Formula, Symmetry, System, Theory, Result
Co21Ga2B6, Fm-3m, "(111) slab, outermost layer Co, subsurface Ga", r²SCAN, work function 4.8 eV
CdSn(As0.1P0.9)2, I-42d, statistically disordered mixed crystal, r2SCAN+rVV10, energy of formation -0.2 eV per atom